First-principles data

1. orthorhombic MgLuCu2 in Cmcm: r2SCAN-L (remark: doubtful: it includes the strain energy of another functional's geometry) formation energy -0.14 eV per atom
2. rhombohedral CaB2GeO6 in R-3: HSE06 formation energy -2.52 eV per atom
3. tetragonal Ba2Sr2SiGe in P-4m2: HSE06 formation energy -0.45 eV per atom
4. orthorhombic YSc2Sn4 in Immm: OFR2 (remark: doubtful: it includes the strain energy of another functional's geometry) formation energy -0.52 eV per atom